Calculated properties

Ge5SSe2Te2 in R3m, (0001) plane strained biaxially by +2% by ωB97X (remark: doubtful: the k-mesh, or the interpolation on it, may be too coarse) -> calculated bandgap energy 5.9 eV